First-principles data

compound  space group  functional  λ at the reflectance dip [nm]  R_min at the reflectivity dip [%]
tetragonal AgMo₂Hf₃  P4/mmm  r²SCAN  560  40
tetragonal Ga₃AuLa  I4mm  r²SCAN  440  54
hexagonal Al₃AuIr₂Hf₃  P-62m  r²SCAN  520  50
trigonal GaLaGe  P3m1  r²SCAN  540  47
trigonal copper(I) phosphide  P-3m1  r²SCAN  400  41
orthorhombic InIrMg  Pmmm  r²SCAN  420  27
tetragonal AuPdHf₄  P4/mmm  r²SCAN  470  49
tetragonal Ru₅Hf₄Sc  P4/mmm  r²SCAN  470  44
tetragonal Os₂CaP₂  I4/mmm  r²SCAN  660  31
cubic CuPdMgGe  F-43m  r²SCAN  710  28
Sc4Rh2PtIn  R-3m  r²SCAN  480  30
cubic Cu₄PtHf  F-43m  r²SCAN  740  22